First-principles data

Task: estimate the B3LYP-D4/C-PCM with 12 explicit outer waters result for [Sr(H2PO4)(H2O)7]⁺(aq) (square antiprismatic, singlet, ligand bound by 1 phosphoryl O, protonated at phosphoryl O ×2; ligand, in any protonation state: phosphate).
Answer: average Sr–O(phosphoryl) bond length 2.593 Å, average strontium–water bond length 2.672 Å, total number of HBs donated to the outer solvating waters 13 and number of hydrogen bonds donated to the solute by outer-shell water molecules 4